r2SCAN gives iridium (Ir) [P6_3/mmc, No. 194] a G of 209 GPa and a modulus of elasticity in tension of 529 GPa. In experiments on Ir (Fm-3m), the shear modulus is 209 GPa (polycrystal, 298 K). In experiments on Ir (fcc, Fm-3m), the Young's modulus is 528 GPa (293 K). r2SCAN gives As8Hf2LiO32Sc5 [I-42m, No. 121] a G of 75 GPa and a modulus of elasticity in tension of 195 GPa. r2SCAN predicts that FeIn31O48 [R-3, No. 148] has a G of 65 GPa and a modulus of elasticity in tension of 172 GPa. r2SCAN predicts that Li2FeCr3O8 [C2/m] has a G of 68 GPa and a modulus of elasticity in tension of 175 GPa. r2SCAN gives LaN12Sr4ThW4 [Cmmm, No. 65] a G of 84 GPa and a modulus of elasticity in tension of 215 GPa. r2SCAN predicts that CsN4Zr3 [R-3m, No. 166] has a G of 88 GPa and a modulus of elasticity in tension of 220 GPa. r2SCAN predicts that CuErO6Y2 [C2/m, No. 12] has a G of 65 GPa and a modulus of elasticity in tension of 171 GPa. r2SCAN+U predicts that vanadium pentoxide (V2O5) [Imm2, No. 44] has a G of 36 GPa and a modulus of elasticity in tension of 90 GPa. r2SCAN gives AuB3Hf2 [Cmcm, No. 63] a G of 163 GPa and a modulus of elasticity in tension of 394 GPa. r2SCAN gives α-MnAs [P63/mmc] a G of 45 GPa and a modulus of elasticity in tension of 111 GPa. r2SCAN predicts that Pd6B [C2] has a G of 41 GPa and a modulus of elasticity in tension of 114 GPa. r2SCAN+rVV10 gives Ba4Hf3O12 [C2/m, No. 12] a G of 65 GPa and a modulus of elasticity in tension of 166 GPa.